First-principles data

With rev-vdW-DF2, we obtain for the surface step Ti(NH₂)F₃* + H* → Ti(NH₂)F₂* + HF* on the N/Ti-terminated (100) face of TiN (remark: this method missed its lab check; freeing the products takes more than this barrier; a reactant or product has no intact minimum) an Ea relative to separately adsorbed reactants of 2.18 eV. Calculations on the reaction SiF* + H* → HF* + Si* on Si-terminated C49-TiSi2(021) (axes a < c < b) with r2SCAN+rVV10//rev-vdW-DF2 (remark: the same calculation in rev-vdW-DF2 missed its lab check) yield an Ea relative to separately adsorbed reactants of 2.45 eV. With rev-vdW-DF2, we obtain for the reaction RuCp2* + O* → Ru(cyclo[CCHCHCHCH])(Cp)* + OH* on Ru(0001) precovered with 10.1 O per nm² (lateral cell area: 1.59 nm²) (remark: this method missed its lab check on clean surfaces' barriers; includes a transfer of charge that depends on the cell, and is probably overstated) an Ea relative to separately adsorbed reactants of 1.21 eV. Calculations on CH₂CCHCCH* + O* → CHCCHCCH* + OH* on Mo(321) with rev-vdW-DF2 (remark: this method missed its lab check) yield an Ea relative to separately adsorbed reactants of 1.03 eV. With optB88-vdW//rev-vdW-DF2, we obtain for the step in which adsorbed MoBr₄ and adsorbed SiCl₃ react to give adsorbed MoBr₃ and adsorbed SiBrCl₃ on Si-terminated tetragonal MoSi₂(112) (remark: the same calculation in rev-vdW-DF2 missed its lab check; close to its periodic image, so may depend on the cell's size; further bonds break past the saddle) an Ea relative to separately adsorbed reactants of 1.42 eV. Calculations on the reaction H2* + F* → HF* + H* on Si-terminated Mo3Si(110) with r2SCAN+rVV10//rev-vdW-DF2 (remark: the same calculation in rev-vdW-DF2 missed its lab check) yield an Ea relative to separately adsorbed reactants of 1.26 eV. With r2SCAN+rVV10//rev-vdW-DF2, we obtain for N₂H₄* + F* → NH₂NH* + HF* on Ir(111) (remark: the same calculation in rev-vdW-DF2 missed its lab check; a lower minimum lies just before the saddle) an Ea relative to separately adsorbed reactants of 0.09 eV. With r2SCAN+rVV10//rev-vdW-DF2, we obtain for CH₂CHCHO* + O* → CH₂CHCO* + OH* on Rh(111) (remark: the same calculation in rev-vdW-DF2 missed its lab check; the slab's lower magnetic state isn't used) an Ea relative to separately adsorbed reactants of 1.65 eV. Calculations on the reaction of adsorbed NH₃ with adsorbed O to form adsorbed NH₂ and adsorbed OH on the Al-terminated (110) facet of Al₃Ti with optB88-vdW//rev-vdW-DF2 (remark: the same calculation in rev-vdW-DF2 missed its lab check; the barrier may be too low, as DFT didn't follow the whole path) yield an Ea relative to separately adsorbed reactants of 1.05 eV. Calculations on the reaction CoCp(CO)2* + H* → Co(CO)2* + CpH* on Co/Si-terminated CoSi2(110) with r2SCAN+rVV10//rev-vdW-DF2 (remark: the same calculation in rev-vdW-DF2 missed its lab check; the saddle is only one stage's, and another may be higher; DFT didn't follow the whole path) yield an Ea relative to separately adsorbed reactants of 0.91 eV. With optB88-vdW//rev-vdW-DF2, we obtain for the reaction Co(C2H5)Cl* + H* → CoCl* + C2H6* on Co(0001) (remark: the same calculation in rev-vdW-DF2 missed its lab check; the saddle is only one stage's, and another may be higher; DFT didn't follow the whole path) an Ea relative to separately adsorbed reactants of 0.67 eV. Calculations on the reaction Ti(N(CH3)2)2Cl2* + H* → Ti(N(CH3)2)Cl2* + HN(CH3)2* on Al-terminated γ-TiAl(110) with optB88-vdW//rev-vdW-DF2 (remark: the same calculation in rev-vdW-DF2 missed its lab check) yield an Ea relative to separately adsorbed reactants of 1.65 eV. With RPBE//rev-vdW-DF2, we obtain for the reaction of adsorbed NH₃ with adsorbed F to form adsorbed NH₂ and adsorbed HF on the Al-terminated (100) facet of RuAl (remark: a lower minimum lies just before the saddle) an Ea relative to separately adsorbed reactants of 1.70 eV. With RPBE//rev-vdW-DF2, we obtain for the reaction H2* + I* → HI* + H* on Si-terminated TaSi2(10-12) (remark: the surface itself rearranges) an Ea relative to separately adsorbed reactants of 1.32 eV. With RPBE//rev-vdW-DF2, we obtain for the surface reaction CoCl₂(ads) + Al(ads) → AlCl(ads) + CoCl(ads) on Al/Co-terminated CoAl(110) (remark: the saddle is only one stage's, and another may be higher; a lower minimum lies just before the saddle; DFT didn't follow the whole path; the top lies below the separated reactants or products) an Ea relative to separately adsorbed reactants of -0.05 eV. Calculations on the reaction Mo(NH)Cl* + H* → Mo(NH)* + HCl* on Mo/N-terminated β-Mo2N(001) with rev-vdW-DF2 (remark: this method missed its lab check; the program warned about an electronic state; probably too high; only an estimate, as no saddle converged) yield an Ea relative to separately adsorbed reactants of 3.05 eV. Calculations on the reaction AlH2* + CuI* → AlH2I* + Cu* on Cu(111) with RPBE//rev-vdW-DF2 (remark: close to its periodic image, so may depend on the cell's size; a lower minimum lies just before the saddle; the top lies below the separated reactants or products) yield an Ea relative to separately adsorbed reactants of -0.01 eV. Calculations on CH₃OH* + Cl* → CH₃O* + HCl* on W(110) with r2SCAN+rVV10//rev-vdW-DF2 (remark: the same calculation in rev-vdW-DF2 missed its lab check) yield an Ea relative to separately adsorbed reactants of 1.58 eV. With rev-vdW-DF2, we obtain for the reaction Ni(acac)2* + H* → Ni(acac)* + Hacac* on Si-terminated NiSi2(111) (Hacac: acetylacetone (enol), acac: acetylacetonate) (remark: this method missed its lab check; the path may rise further; only an estimate, as no saddle converged) an Ea relative to separately adsorbed reactants of 0.92 eV.